Ag (silver) (space group Fm-3m), H_i–V_Ag
functional: DFT (PBEsol)
remark: not checked against measurements
defect formation energy relative to the lowest-energy H site: 0.83 eV